Relaxed structures from a DFT study of these cases:
- an In vacancy with added 3 H near the interface of amorphous HfO2 on amorphous In2O3
- an In vacancy near the interface of amorphous HfO2 on amorphous In2O3

They can include metastable forms and reference structures, such as a clean host or a free molecule. Learned potentials proposed many of the starting structures, and made any amorphous part.

A periodic cell (H3Hf40In51O158, charge +6), relaxed in r2SCAN:
252
Lattice="11 0 0 0 11 0 0 0 26.2338" pbc="T T T"
O 10.866 9.475 0.044
O 0.005 4.461 0.103
Hf 5.282 5.426 0.153
Hf 7.716 8.195 0.297
O 5.811 9.467 0.29
O 9.492 7.225 0.387
In 9.736 0.197 0.515
O 1.131 0.782 0.496
O 7.678 0.883 0.622
O 3.692 6.45 0.718
In 1.579 5.679 0.833
O 2.736 3.628 0.965
In 0.719 2.841 1.228
O 2.72 9.537 1.267
In 5.764 0.338 1.368
In 4.39 8.293 1.412
O 3.809 1.207 1.583
O 8.632 9.54 1.689
O 9.899 1.918 1.769
In 7.961 2.856 1.888
O 5.583 4.735 2.006
O 6.628 7.529 2.009
In 10.569 8.513 2.001
O 1.037 7.122 2.432
In 2.162 0.162 2.459
O 6.105 2.109 2.522
In 4.208 3.133 2.553
O 0.702 4.561 2.608
O 8.316 4.636 3.132
O 1.381 1.95 3.233
O 0.252 10.245 3.202
In 6.614 5.897 3.403
O 4.153 7.716 3.44
In 7.512 8.97 3.416
O 5.789 10.258 3.367
In 10.186 5.643 3.589
O 9.436 7.67 3.684
In 10.339 1.4 3.783
O 8.26 1.798 3.927
In 2.396 6.694 3.93
O 3.347 4.668 4.019
In 1.431 3.703 4.418
In 6.376 1.032 4.469
O 2.803 10.648 4.543
O 4.505 2.186 4.605
O 10.359 3.397 4.799
O 6.791 7.418 4.869
In 4.374 9.189 4.893
O 0.874 5.731 5.106
In 8.322 3.628 5.21
In 0.909 9.785 5.181
O 6.404 4.699 5.347
O 8.034 9.87 5.288
O 2.334 8.155 5.536
O 10.803 0.665 5.679
In 4.466 3.988 5.683
O 9.053 5.732 5.725
In 8.889 7.875 5.805
In 3.332 1.087 6.033
O 5.283 10.962 6.166
O 2.046 2.88 6.296
O 7.57 1.925 6.402
In 8.956 0.121 6.627
O 10.495 9.067 6.562
In 6.234 6.41 6.731
In 10.776 5.218 6.817
O 4.747 8.206 6.876
O 4.286 5.519 7.144
In 2.877 7.134 7.302
In 0.497 1.857 7.38
O 4.38 2.614 7.403
O 2.044 0.179 7.494
O 10.01 3.39 7.567
O 7.43 8.003 7.57
In 5.981 9.624 7.74
In 6.124 1.592 7.837
O 1.643 5.323 7.989
O 10.273 0.385 8.318
O 10.233 6.657 8.257
In 2.999 3.838 8.447
O 7.534 10.924 8.396
In 0.412 9.473 8.468
O 7.321 5.369 8.602
O 1.79 7.95 8.84
O 4.879 0.166 9.028
In 8.652 3.558 9.077
In 8.487 7.199 9.175
O 1.527 2.451 9.281
In 2.75 0.626 9.476
O 6.706 2.69 9.555
In 0.743 6.21 9.676
O 9.725 9.038 9.714
In 9.025 0.092 9.969
O 4.078 4.365 10.121
In 6.061 4.711 10.145
O 9.966 4.812 10.246
O 1.423 10.278 10.255
O 9.398 2.126 10.579
In 5.546 1.099 10.849
O 4.8 7.443 10.806
O 3.387 7.199 10.868
H 9.341 4.979 10.981
In 0.346 2.949 11.073
O 7.909 7.588 11.125
O 3.579 1.465 11.227
O 1.481 4.802 11.312
H 5.716 9.265 11.278
O 0.513 7.253 11.487
In 2.03 8.778 11.504
O 7.564 4.695 11.627
O 5.391 6.368 11.586
In 9.757 8.417 11.791
O 5.616 10.092 11.771
In 3.45 5.242 11.97
O 8.987 10.385 11.985
O 6.965 1.364 12.228
In 8.299 2.925 12.494
O 0.926 1.676 12.715
H 4.285 9.628 12.669
In 7.384 6.464 12.813
O 10.231 3.807 12.852
In 0.182 5.632 12.949
In 2.988 2.245 13.091
O 4.465 3.754 13.11
O 3.549 9.095 13.097
O 0.702 9.43 13.057
In 7.226 10.497 13.173
O 9.449 7.005 13.396
In 10.381 10.95 13.518
O 3.329 6.356 13.808
O 6.386 8.537 13.783
O 9.288 1.652 13.979
O 1.655 3.948 14.057
O 7.264 3.487 14.32
O 3.697 0.822 14.406
O 6.091 6.105 14.509
Hf 0.155 2.674 14.567
Hf 4.455 7.829 14.63
O 9.118 9.476 14.614
In 2.203 10.274 14.556
Hf 5.42 4.063 14.901
O 0.548 6.213 14.92
O 6.996 0.303 15.063
O 0.61 0.58 15.139
Hf 10.36 7.892 15.282
O 6.56 8.476 15.269
Hf 2.35 5.425 15.49
O 1.203 8.723 15.617
Hf 8.018 2.115 15.671
O 9.694 3.549 15.693
O 3.568 3.791 15.833
O 3.885 9.544 15.807
Hf 4.913 0.53 16.117
O 8.989 6.343 16.121
O 5.907 2.429 16.23
O 3.507 7.038 16.259
O 0.965 2.541 16.527
Hf 7.057 6.66 16.472
Hf 8.122 9.977 16.488
O 9.253 0.679 16.566
O 5.749 5.095 16.719
O 9.801 8.801 17.003
Hf 9.356 4.655 17.32
Hf 2.359 8.476 17.324
Hf 0.218 0.835 17.36
O 3.572 1.038 17.435
O 1.862 5.06 17.388
O 6.274 10.723 17.368
O 8.072 3.094 17.54
O 7.149 8.32 17.467
Hf 2.615 3.1 17.646
O 1.384 10.256 17.889
Hf 6.307 3.842 18.141
O 0.825 7.427 18.121
O 7.631 5.552 18.261
O 4.451 3.253 18.547
O 10.657 4.452 18.735
O 8.485 10.141 18.732
O 1.543 1.642 18.87
O 10.108 1.507 18.959
O 3.321 8.981 19.046
Hf 10.215 8.582 19.056
Hf 6.493 9.624 19.071
Hf 2.953 0.074 19.324
Hf 1.281 5.802 19.393
O 2.156 3.852 19.597
O 5.811 7.829 19.553
O 3.191 6.244 19.684
O 8.961 7.307 19.833
O 4.974 10.782 19.796
Hf 0.238 2.898 20.082
O 6.09 4.471 20.119
Hf 8.903 0.522 20.324
Hf 7.094 6.415 20.328
O 10.499 10.02 20.399
O 7.169 1.789 20.474
Hf 4.082 3.597 20.522
O 0.421 7.547 20.632
Hf 4.011 7.662 20.659
O 3.625 1.634 20.789
O 7.14 10.176 20.984
O 0.32 4.941 21.133
O 2.079 10.567 21.065
O 9.57 2.422 21.239
O 8.466 5.11 21.257
Hf 5.644 0.725 21.501
O 5.431 6.638 21.678
Hf 7.458 3.452 21.773
O 1.113 2.441 21.887
Hf 9.879 6.551 21.871
O 3.194 4.641 21.95
O 7.798 7.519 22.025
Hf 0.839 9.221 21.956
O 5.376 2.786 22.12
O 2.713 7.985 22.18
O 9.11 0.126 22.296
Hf 2.496 0.991 22.675
O 9.973 8.52 22.729
O 4.257 10.815 22.652
Hf 7.993 9.509 22.882
Hf 1.29 4.39 22.975
Hf 10.207 1.654 23.13
O 0.7 0.222 23.175
O 6.478 4.723 23.185
O 0.48 6.359 23.297
O 8.195 2.715 23.434
O 6.726 0.247 23.453
Hf 6.593 6.704 23.545
Hf 4.425 4.303 23.57
O 6.139 8.739 23.658
O 2.959 2.706 23.772
O 10.716 3.512 23.839
O 8.995 6.26 23.941
O 1.149 8.876 23.995
Hf 2.606 7.204 24.15
O 4.658 6.266 24.267
O 2.513 5.15 24.397
Hf 4.973 10.217 24.481
O 2.979 0.285 24.741
Hf 10.417 7.794 24.787
O 8.534 8.992 24.836
O 9.351 1.044 24.895
Hf 7.372 1.689 24.993
In 9.356 4.543 25.119
O 3.561 8.787 25.055
O 5.401 1.02 25.501
O 4.934 3.718 25.455
O 6.792 6.569 25.674
O 1.249 7.261 25.738
Hf 1.82 9.928 25.71
In 3.457 2.095 25.82
O 7.825 3.497 26.075

A periodic cell (H3Hf40In51O158, charge +6), relaxed in r2SCAN:
252
Lattice="11 0 0 0 11 0 0 0 26.2338" pbc="T T T"
Hf 5.298 5.426 0.117
O 10.846 4.408 0.218
Hf 7.72 8.169 0.344
O 5.779 9.427 0.3
O 9.494 7.217 0.36
O 0.979 0.824 0.521
In 9.705 0.22 0.56
O 7.681 0.908 0.614
O 3.63 6.358 0.599
In 1.551 5.578 0.696
O 2.721 3.566 0.945
In 4.068 8.346 1.043
O 2.458 9.618 1.127
In 0.669 2.792 1.284
In 5.831 0.288 1.387
O 3.891 1.191 1.621
In 7.966 2.982 1.769
O 8.667 9.554 1.756
O 9.785 1.906 1.955
O 5.617 4.671 1.953
O 6.886 7.415 2.041
In 10.622 8.576 1.972
O 0.907 7.008 2.346
In 2.195 0.158 2.47
O 6.261 2.103 2.57
In 4.214 3.133 2.57
O 0.809 4.483 2.61
O 8.434 4.588 3.148
O 4.025 7.736 3.056
O 1.379 1.909 3.243
O 0.324 10.207 3.255
In 10.281 5.675 3.383
In 6.654 5.819 3.377
O 5.899 10.207 3.404
In 7.597 8.856 3.529
In 2.379 6.622 3.794
O 9.477 7.646 3.782
In 10.372 1.323 3.874
O 3.34 4.686 4.012
In 6.268 1.072 4.398
In 1.449 3.645 4.468
O 2.974 10.649 4.539
O 4.444 2.247 4.556
In 4.416 8.999 4.636
O 8.302 1.475 4.674
O 6.621 7.359 4.824
O 10.411 3.271 4.918
O 0.768 5.707 5.013
O 6.478 4.507 5.178
In 1.12 9.788 5.235
In 8.42 3.621 5.322
O 2.473 8.032 5.36
O 8.066 9.707 5.576
O 10.911 0.583 5.728
In 4.477 4.069 5.696
In 9.203 7.832 5.93
In 3.496 1.058 6.128
O 8.94 5.672 6.062
O 5.605 0.374 6.268
O 2.127 2.831 6.322
In 8.942 0.424 6.568
O 10.844 8.884 6.55
In 6.676 6.14 6.659
O 4.754 8.659 6.68
In 10.967 5.212 6.866
O 4.618 5.748 6.957
O 8.019 2.471 7.155
In 3.196 7.268 7.214
In 6.497 9.548 7.175
In 0.621 1.761 7.447
O 4.5 2.78 7.382
O 2.148 0.133 7.501
O 7.672 7.81 7.557
O 1.97 5.38 7.891
In 6.174 1.653 7.962
O 10.55 3.514 7.973
O 10.335 0.292 8.303
O 10.545 6.691 8.28
O 7.584 10.956 8.303
In 2.974 3.684 8.5
In 0.439 9.351 8.516
O 7.316 5.255 8.601
O 2.066 8.05 8.72
In 8.702 3.499 8.95
O 4.816 0.418 9.088
In 8.697 6.924 9.178
O 1.653 2.26 9.393
In 2.785 0.418 9.597
In 1.159 6.31 9.616
O 9.668 8.94 9.671
O 6.703 2.656 9.765
In 9.016 0.062 9.895
In 6.019 4.651 10.142
O 4.026 4.293 10.159
O 9.491 5.187 10.322
O 1.354 10.135 10.392
O 9.395 2.139 10.533
O 4.55 7.384 10.79
In 5.544 1.056 10.93
H 7.139 8.444 10.928
H 8.761 5.055 10.985
O 7.719 7.651 11.038
In 0.353 2.821 11.052
O 3.158 7.1 11.055
O 1.387 4.726 11.207
O 0.487 7.232 11.384
O 6.165 9.92 11.4
O 3.555 1.114 11.475
O 5.277 6.362 11.512
H 5.366 9.386 11.512
In 9.746 8.44 11.731
O 7.379 4.729 11.759
In 1.944 8.762 11.818
O 8.981 10.425 11.909
In 3.375 5.114 12.013
O 6.863 1.372 12.407
In 8.22 2.921 12.478
O 0.853 1.553 12.726
In 10.961 5.615 12.732
O 10.193 3.722 12.786
In 7.225 6.515 12.842
O 4.437 3.652 13.114
In 2.961 2.142 13.156
O 9.288 6.998 13.243
O 0.274 9.112 13.217
In 7.238 10.478 13.215
O 3.272 9.035 13.385
In 10.351 10.96 13.461
O 6.264 8.543 13.758
O 3.388 6.197 13.858
O 9.229 1.636 13.989
O 1.631 3.844 14.015
O 7.216 3.51 14.361
O 6.041 6.107 14.526
O 3.658 0.866 14.606
Hf 0.103 2.635 14.551
Hf 4.326 7.852 14.645
O 8.929 9.516 14.555
O 0.495 6.247 14.685
In 2.235 10.305 14.77
Hf 5.351 4.085 14.895
O 6.918 0.317 15.121
O 0.545 0.512 15.137
Hf 10.366 7.972 15.095
O 6.425 8.494 15.251
Hf 2.237 5.396 15.422
Hf 7.965 2.125 15.665
O 9.693 3.566 15.67
O 1.177 8.71 15.662
O 3.506 3.799 15.847
O 8.951 6.366 16.049
O 3.863 9.543 16.035
Hf 4.91 0.536 16.224
O 3.355 7.011 16.248
O 5.863 2.465 16.288
Hf 7.025 6.681 16.424
O 0.936 2.467 16.512
Hf 8.084 9.988 16.472
O 9.209 0.691 16.577
O 5.69 5.141 16.717
O 9.79 8.827 16.89
Hf 9.336 4.688 17.273
O 1.722 5.007 17.335
Hf 0.154 0.804 17.372
O 7.126 8.338 17.447
Hf 2.323 8.444 17.363
O 8.059 3.131 17.512
O 6.304 10.773 17.465
O 3.563 1.029 17.569
Hf 2.565 3.08 17.628
O 1.34 10.242 17.903
Hf 6.271 3.859 18.086
O 0.752 7.383 18.093
O 7.601 5.572 18.225
O 4.405 3.301 18.523
O 10.587 4.411 18.737
O 8.508 10.091 18.745
O 1.475 1.616 18.891
O 10.051 1.478 18.978
Hf 10.155 8.556 18.954
Hf 6.502 9.6 19.086
O 3.173 8.958 19.17
Hf 1.226 5.75 19.335
Hf 2.884 0.06 19.379
O 5.776 7.8 19.52
O 2.116 3.821 19.585
O 3.152 6.206 19.595
O 8.95 7.266 19.801
O 4.927 10.688 19.844
Hf 0.187 2.871 20.081
O 6.089 4.436 20.096
Hf 7.079 6.379 20.275
O 10.509 9.936 20.35
Hf 8.912 0.481 20.356
O 7.167 1.739 20.496
Hf 4.059 3.578 20.486
O 0.407 7.46 20.581
Hf 3.989 7.586 20.612
O 3.616 1.616 20.773
O 7.162 10.173 20.994
O 0.285 4.894 21.116
O 8.441 5.086 21.23
O 1.949 10.627 21.196
O 9.542 2.402 21.261
Hf 5.613 0.709 21.482
O 5.428 6.581 21.647
Hf 7.448 3.426 21.749
Hf 9.85 6.509 21.832
Hf 0.83 9.053 21.825
O 1.065 2.381 21.911
O 3.183 4.656 21.913
O 7.78 7.51 21.988
O 5.366 2.785 22.098
O 2.707 7.932 22.14
O 9.227 0.075 22.33
O 9.966 8.484 22.673
O 4.238 10.833 22.682
Hf 2.475 1.01 22.757
Hf 1.29 4.389 22.934
Hf 8.006 9.49 22.87
Hf 10.214 1.682 23.189
O 6.486 4.717 23.187
O 0.49 6.364 23.227
O 6.738 0.256 23.445
O 8.213 2.738 23.435
Hf 4.43 4.323 23.517
Hf 6.573 6.714 23.5
O 6.115 8.749 23.615
O 0.79 0.45 23.72
O 2.993 2.741 23.747
O 10.729 3.557 23.854
O 8.991 6.261 23.903
O 1.123 8.896 23.906
Hf 2.571 7.202 24.125
O 4.634 6.284 24.223
O 2.481 5.151 24.39
Hf 5 10.24 24.477
O 3.107 0.352 24.814
Hf 10.384 7.8 24.754
O 8.504 8.964 24.809
O 9.329 1.092 24.942
Hf 7.368 1.697 24.963
In 9.327 4.562 25.071
O 3.501 8.812 25.066
O 4.954 3.734 25.41
O 5.454 1.017 25.532
Hf 1.653 10.132 25.507
O 6.769 6.602 25.639
O 1.181 7.201 25.671
In 3.539 2.142 25.824
O 7.761 3.559 26.017
O 10.793 9.492 26.205

A periodic cell (H3Hf40In51O158, charge +5, net moment 1 μB), relaxed in r2SCAN:
252
Lattice="11 0 0 0 11 0 0 0 26.2338" pbc="T T T"
O 9.539 7.101 0.197
Hf 7.736 8.126 0.161
Hf 5.726 5.339 0.319
O 5.859 9.418 0.336
O 10.99 4.505 0.449
In 1.879 5.533 0.365
In 9.766 0.18 0.638
O 1.038 0.811 0.59
O 3.997 6.267 0.557
O 7.705 0.95 0.739
O 2.742 3.585 0.992
In 4.172 8.265 1.078
O 2.609 9.603 1.127
In 0.756 2.812 1.34
In 5.828 0.281 1.497
O 8.636 9.36 1.614
O 3.895 1.206 1.665
O 6.849 7.048 1.749
In 10.654 8.293 1.834
In 7.918 2.846 1.898
O 9.861 1.915 1.971
O 1.419 7.003 1.963
O 5.742 4.417 2.092
In 2.177 0.127 2.469
In 4.252 2.994 2.753
O 6.28 1.939 2.875
O 1.135 4.897 2.927
O 0.268 10.127 3.024
O 4.246 7.66 3.108
O 1.465 2.004 3.238
O 8.399 4.366 3.245
In 7.377 8.797 3.211
In 6.743 5.67 3.436
O 5.781 10.159 3.394
In 2.618 6.393 3.627
O 9.913 7.343 3.569
In 10.242 5.282 3.74
In 10.421 1.379 3.903
O 3.616 4.505 4.177
O 2.779 10.495 4.53
O 7.013 7.306 4.633
In 6.274 0.857 4.707
O 10.52 3.35 4.748
In 1.694 3.539 4.724
O 4.261 1.972 4.753
In 4.315 8.944 4.806
O 8.392 9.61 4.825
O 8.459 1.389 4.869
In 0.912 9.476 4.931
O 2.259 7.885 5.092
O 6.62 4.749 5.408
In 9.04 7.681 5.55
O 0.112 0.484 5.639
In 8.406 3.437 5.644
O 1.315 5.431 5.616
O 9.326 5.574 5.734
In 4.955 3.6 5.849
In 3.146 0.742 6.229
O 5.117 10.67 6.202
In 9.181 10.76 6.244
O 4.583 7.445 6.26
O 6.526 2.207 6.445
O 10.564 8.941 6.45
O 1.994 2.538 6.567
In 6.345 6.49 6.697
In 2.803 6.414 6.763
In 10.829 5.051 7.106
O 4.3 4.838 7.343
O 7.793 7.889 7.259
O 9.703 3.246 7.449
In 0.308 1.611 7.568
O 1.743 10.821 7.804
In 5.905 0.719 7.905
O 9.561 0.493 8.095
O 3.985 1.588 8.19
O 1.687 4.97 8.244
O 10.594 6.788 8.337
O 2.139 7.691 8.283
O 7.5 5.302 8.417
In 0.524 9.051 8.367
In 3.058 3.47 8.528
In 8.683 7.226 8.962
O 5.47 7.315 9.001
H 6.144 8.026 9.008
In 8.533 3.458 9.285
O 6.942 9.837 9.298
O 4.708 10.214 9.341
O 6.965 1.691 9.379
O 1.367 2.191 9.409
In 3.656 8.34 9.442
O 9.845 9.158 9.635
In 2.701 0.516 9.694
In 6.011 5.362 9.838
In 0.853 5.917 9.857
In 8.609 0.157 9.951
O 10.229 4.531 10.029
O 4.354 4.106 10.173
O 5.859 10.032 10.216
O 2.053 9.614 10.332
O 9.372 1.982 10.73
O 8.102 7.251 10.939
In 5.52 2.355 11.004
O 7.142 3.918 10.964
In 0.241 2.958 11.08
O 3.289 7.148 11.131
O 3.65 1.447 11.306
O 1.597 4.67 11.522
O 0.422 7.148 11.468
H 5.041 6.989 11.572
In 9.74 8.437 11.649
O 5.597 6.202 11.755
O 8.86 10.357 11.947
In 3.573 5.2 12.009
In 1.971 8.49 12.112
H 5.642 8.943 12.188
O 6.775 1.317 12.276
In 8.227 2.884 12.478
O 0.846 1.625 12.729
In 7.346 6.85 12.846
O 10.128 3.789 12.89
In 10.978 5.62 12.929
O 4.521 3.586 13.042
O 6.112 8.788 13.021
In 2.905 2.237 13.128
O 0.245 9.189 13.193
In 7.228 10.607 13.315
In 10.326 0.036 13.39
O 9.363 7.121 13.395
O 3.311 9.024 13.58
O 9.167 1.665 14.003
O 3.821 6.03 14.063
O 7.152 3.629 14.238
O 1.577 3.91 14.177
O 3.627 0.985 14.603
Hf 0.07 2.676 14.617
O 6.352 6.32 14.562
O 8.833 9.593 14.608
O 0.661 6.464 14.688
Hf 5.333 4.377 14.832
In 2.241 10.423 14.823
Hf 4.543 8.015 14.858
O 0.479 0.574 15.126
Hf 10.375 8.128 15.136
O 6.845 0.479 15.171
Hf 2.321 5.499 15.471
Hf 7.91 2.309 15.665
O 9.656 3.706 15.658
O 6.289 8.6 15.731
O 1.197 8.83 15.656
O 3.554 3.896 15.881
O 3.851 9.735 16.124
Hf 4.893 0.661 16.239
O 9.113 6.597 16.181
O 5.87 2.66 16.294
O 3.347 7.175 16.285
Hf 7.126 6.935 16.527
Hf 8.055 10.148 16.511
O 9.122 0.897 16.586
O 0.869 2.502 16.578
O 5.716 5.392 16.691
O 9.981 9.328 16.868
Hf 9.367 4.81 17.297
O 1.699 5.095 17.335
Hf 0.074 0.836 17.407
Hf 2.254 8.562 17.38
O 8.039 3.295 17.512
O 6.24 10.79 17.498
O 3.616 1.214 17.63
Hf 2.539 3.164 17.658
O 7.768 8.431 17.768
O 1.465 10.429 17.844
Hf 6.226 4.033 18.024
O 0.64 7.512 18.08
O 7.634 5.684 18.249
O 4.369 3.507 18.531
O 10.585 4.5 18.778
Hf 9.942 8.662 18.843
O 8.489 10.412 18.803
O 1.467 1.711 18.932
O 10.053 1.609 19.038
Hf 6.561 9.713 19.142
O 3.125 9.082 19.176
Hf 1.19 5.865 19.348
O 5.805 7.873 19.331
Hf 2.89 0.183 19.381
O 3.125 6.317 19.525
O 2.104 3.93 19.622
O 9.027 7.261 19.894
O 4.93 10.728 19.913
Hf 0.207 2.968 20.132
O 6.112 4.501 20.084
Hf 7.123 6.444 20.223
O 10.509 9.957 20.252
Hf 8.929 0.633 20.433
Hf 4.075 3.696 20.511
Hf 4.007 7.711 20.475
O 7.187 1.821 20.587
O 0.478 7.465 20.595
O 3.662 1.726 20.763
O 7.177 10.268 21.061
O 0.27 4.942 21.173
O 1.923 10.785 21.211
O 8.423 5.161 21.252
O 9.566 2.515 21.352
Hf 5.598 0.808 21.515
O 5.459 6.704 21.485
Hf 0.847 9.123 21.714
Hf 7.446 3.519 21.816
Hf 9.887 6.552 21.816
O 1.076 2.486 21.992
O 3.181 4.737 21.97
O 7.787 7.612 21.994
O 2.778 8.105 22.02
O 5.361 2.879 22.139
O 9.318 0.148 22.385
O 10.021 8.543 22.62
O 4.26 10.947 22.747
Hf 2.458 1.082 22.83
Hf 8.062 9.565 22.877
Hf 1.304 4.455 22.983
O 6.455 4.815 23.179
O 0.677 6.491 23.177
Hf 10.222 1.809 23.297
Hf 6.437 6.833 23.356
O 6.783 0.353 23.539
O 8.202 2.81 23.513
Hf 4.44 4.394 23.589
O 6.177 8.863 23.672
O 3.02 2.811 23.815
O 1.185 9.056 23.813
O 0.808 0.62 23.855
O 9.237 6.288 23.866
O 4.519 6.45 23.908
O 10.76 3.681 24.013
Hf 2.624 7.328 23.962
O 2.495 5.216 24.493
Hf 5.034 10.33 24.531
Hf 10.494 7.863 24.651
O 8.62 9.025 24.783
O 3.144 0.413 24.887
Hf 7.407 1.769 25.04
O 3.552 8.873 25.018
O 9.341 1.162 25.054
In 9.427 4.793 25.331
O 6.835 6.586 25.403
O 5.028 3.829 25.467
Hf 1.728 10.123 25.54
O 5.5 1.075 25.645
O 1.305 7.337 25.599
In 3.611 2.201 25.881
O 7.771 3.726 26.174
O 10.852 9.47 26.224

A periodic cell (H3Hf40In51O158, charge +6), relaxed in HSE06:
252
Lattice="11 0 0 0 11 0 0 0 26.2338" pbc="T T T"
Hf 5.265 5.441 0.129
O 10.889 4.393 0.199
O 5.752 9.427 0.322
O 9.488 7.22 0.372
Hf 7.719 8.162 0.357
O 0.973 0.835 0.525
In 9.707 0.212 0.566
O 7.683 0.879 0.617
O 3.605 6.376 0.623
In 1.531 5.598 0.739
O 2.735 3.555 0.958
In 4.04 8.359 1.053
O 2.461 9.647 1.121
In 0.677 2.798 1.29
In 5.829 0.291 1.39
O 3.9 1.194 1.636
In 7.982 2.966 1.774
O 8.664 9.539 1.77
O 9.789 1.892 1.95
O 5.607 4.687 1.966
In 10.614 8.559 1.986
O 6.878 7.415 2.053
O 0.929 7.021 2.369
In 2.175 0.177 2.456
O 6.277 2.1 2.567
In 4.226 3.137 2.569
O 0.81 4.497 2.61
O 8.447 4.579 3.131
O 4.007 7.781 3.074
O 1.367 1.917 3.237
O 0.32 10.207 3.25
In 10.289 5.647 3.44
In 6.708 5.801 3.37
O 5.9 10.22 3.423
In 7.585 8.851 3.522
In 2.389 6.631 3.813
O 9.503 7.627 3.77
In 10.365 1.345 3.874
O 3.338 4.692 4.024
In 6.275 1.086 4.401
In 1.456 3.646 4.465
O 2.927 10.687 4.549
O 4.46 2.267 4.553
In 4.352 9.079 4.618
O 8.299 1.486 4.691
O 10.397 3.3 4.834
O 6.777 7.308 4.83
O 0.796 5.692 5.035
O 6.505 4.503 5.193
In 1.076 9.793 5.218
In 8.439 3.618 5.359
O 2.454 8.058 5.361
O 8.068 9.719 5.566
O 10.893 0.597 5.724
In 4.498 4.085 5.686
In 9.174 7.826 5.895
In 3.487 1.091 6.123
O 8.992 5.665 6.073
O 5.594 0.393 6.266
O 2.111 2.822 6.308
O 10.819 8.876 6.54
In 8.941 0.426 6.571
O 4.789 8.66 6.612
In 6.689 6.136 6.66
In 10.998 5.235 6.895
O 4.626 5.782 6.911
In 6.517 9.55 7.135
O 8.008 2.461 7.164
In 3.221 7.295 7.189
O 4.498 2.807 7.374
O 2.168 0.176 7.514
In 0.627 1.753 7.455
O 7.679 7.808 7.552
O 10.524 3.497 7.902
O 1.988 5.369 7.921
In 6.162 1.652 7.962
O 10.34 0.275 8.295
O 10.574 6.686 8.322
O 7.585 10.948 8.292
In 2.982 3.678 8.515
In 0.433 9.325 8.507
O 7.313 5.26 8.589
O 2.076 8.044 8.682
In 8.709 3.485 8.939
O 4.807 0.454 9.103
In 8.708 6.917 9.161
O 1.646 2.279 9.402
In 2.781 0.434 9.605
In 1.201 6.326 9.627
O 9.679 8.939 9.677
O 6.703 2.661 9.751
In 9.025 0.055 9.884
In 6.032 4.649 10.13
O 4.043 4.311 10.152
O 9.466 5.157 10.287
O 1.394 10.106 10.371
O 9.415 2.133 10.513
O 4.55 7.393 10.807
In 5.541 1.063 10.936
H 7.158 8.428 10.911
H 8.751 5.035 10.958
O 7.734 7.64 11.026
In 0.351 2.832 11.065
O 3.184 7.117 11.07
O 1.397 4.734 11.221
O 0.496 7.232 11.387
O 6.17 9.933 11.405
O 3.559 1.14 11.473
O 5.27 6.38 11.491
H 5.386 9.382 11.5
In 9.752 8.439 11.727
O 7.372 4.725 11.753
In 1.937 8.765 11.827
O 8.989 10.421 11.902
In 3.39 5.118 12.008
O 6.889 1.367 12.378
In 8.22 2.928 12.479
O 0.855 1.568 12.725
In 10.971 5.62 12.737
O 10.189 3.735 12.776
In 7.233 6.507 12.826
O 4.415 3.65 13.117
In 2.958 2.138 13.162
O 9.288 6.997 13.227
O 0.259 9.12 13.206
In 7.241 10.483 13.206
O 3.24 9.04 13.4
In 10.341 10.959 13.467
O 6.258 8.545 13.77
O 3.406 6.187 13.862
O 9.232 1.639 13.983
O 1.622 3.845 14.028
O 7.206 3.493 14.348
O 6.074 6.099 14.511
O 3.644 0.867 14.613
Hf 0.099 2.635 14.55
Hf 4.312 7.861 14.644
O 8.923 9.515 14.557
O 0.501 6.261 14.671
In 2.231 10.311 14.792
Hf 5.351 4.092 14.886
O 6.916 0.313 15.113
O 0.542 0.514 15.126
Hf 10.361 7.977 15.093
O 6.398 8.49 15.22
Hf 2.237 5.398 15.418
Hf 7.963 2.125 15.659
O 9.683 3.557 15.671
O 1.164 8.719 15.665
O 3.51 3.812 15.848
O 3.853 9.549 16.038
O 8.954 6.361 16.053
Hf 4.908 0.541 16.227
O 3.335 7.026 16.238
O 5.86 2.469 16.279
Hf 7.028 6.687 16.418
O 0.933 2.462 16.509
Hf 8.082 9.991 16.474
O 9.206 0.692 16.574
O 5.692 5.15 16.698
O 9.781 8.825 16.891
Hf 9.328 4.682 17.273
O 1.717 5.006 17.328
Hf 0.152 0.808 17.374
O 7.122 8.341 17.444
Hf 2.309 8.451 17.368
O 8.044 3.134 17.503
O 6.303 10.771 17.46
O 3.568 1.032 17.573
Hf 2.564 3.084 17.623
O 1.351 10.254 17.895
Hf 6.261 3.87 18.074
O 0.741 7.389 18.103
O 7.594 5.571 18.214
O 4.402 3.307 18.521
O 10.584 4.406 18.734
O 8.501 10.089 18.748
O 1.477 1.62 18.885
O 10.057 1.47 18.983
Hf 10.132 8.544 18.961
Hf 6.5 9.595 19.084
O 3.168 8.964 19.168
Hf 1.22 5.746 19.331
Hf 2.883 0.061 19.384
O 5.771 7.799 19.529
O 2.117 3.823 19.577
O 3.134 6.227 19.594
O 8.924 7.266 19.815
O 4.93 10.681 19.85
Hf 0.19 2.868 20.083
O 6.085 4.432 20.089
Hf 7.068 6.377 20.294
O 10.505 9.924 20.345
Hf 8.913 0.475 20.364
O 7.171 1.729 20.519
Hf 4.062 3.564 20.486
O 0.38 7.452 20.584
Hf 3.98 7.593 20.614
O 3.617 1.604 20.776
O 7.164 10.166 20.996
O 0.285 4.884 21.11
O 8.432 5.08 21.236
O 1.943 10.623 21.203
O 9.555 2.378 21.263
Hf 5.617 0.697 21.487
O 5.417 6.591 21.657
Hf 7.434 3.423 21.76
Hf 9.84 6.502 21.843
Hf 0.818 9.045 21.827
O 1.071 2.381 21.914
O 3.185 4.638 21.904
O 7.774 7.494 22.013
O 5.363 2.78 22.091
O 2.69 7.935 22.139
O 9.231 0.058 22.333
O 9.958 8.47 22.68
O 4.24 10.837 22.694
Hf 2.48 1.011 22.758
Hf 1.287 4.385 22.923
Hf 7.999 9.482 22.88
Hf 10.211 1.673 23.192
O 6.472 4.716 23.183
O 0.493 6.361 23.215
O 8.205 2.708 23.428
O 6.735 0.238 23.455
Hf 4.416 4.324 23.523
Hf 6.556 6.711 23.519
O 6.112 8.745 23.63
O 0.8 0.453 23.727
O 3.001 2.737 23.756
O 10.72 3.553 23.839
O 9.008 6.243 23.927
O 1.104 8.893 23.915
Hf 2.549 7.204 24.127
O 4.63 6.281 24.246
O 2.492 5.153 24.354
Hf 4.993 10.237 24.49
O 3.112 0.362 24.826
Hf 10.375 7.795 24.762
O 8.499 8.947 24.816
O 9.334 1.072 24.945
Hf 7.38 1.68 24.972
In 9.354 4.55 25.085
O 3.479 8.819 25.064
O 4.954 3.746 25.419
O 5.46 1.016 25.54
Hf 1.642 10.152 25.503
O 6.756 6.595 25.658
O 1.165 7.174 25.668
In 3.555 2.146 25.832
O 7.813 3.524 26.023
O 10.795 9.489 26.228
